Crystal  Symmetry  System  Method  Remark  CQ(⁹¹Zr) [MHz]
monoclinic ZrO₂  P2₁/c, #14  defect pair of fluorine on the oxygen site and interstitial fluorine, charge -1, spin 1/2, on the O site with 3 Zr at a mean 2.09 Å, about C1 symmetry, nucleus: Zr with 7 O at 2.05 to 2.21 Å, 4.08 Å from the atom with the most spin  PBEsol on HSE06 geometries  not checked against measurements  -22.7